Crystal & Space group & Method & Theoretical density [g cm⁻³] & Mean nearest-neighbour distance [Å] & Lattice parameter along the a axis [Å] & Lattice parameter b [Å] & c-axis length [Å] & Average nearest-neighbor distance at the 12-coordinate Ta site [Å] \\
\hline
orthorhombic NbTaV2Si4 & Pmm2 & DFT (PBEsol) & 7.100 & 2.552 & 3.102 & 7.908 & 4.654 & 2.759 \\